PBE gives Ta2Nb2MoC5 in R-3m a heat of formation of -0.49 eV per atom.
PBE predicts that CdCrSi in C2 (remark: doubtful: it includes the strain energy of another functional's geometry) has a heat of formation of 0.26 eV per atom.
revPBE predicts that ordered Ta0.5Nb0.5Se4 in P422 has a heat of formation of -0.45 eV per atom.
vdW-DF-cx predicts that CaZnSeTe in R3m has a heat of formation of -1.02 eV per atom.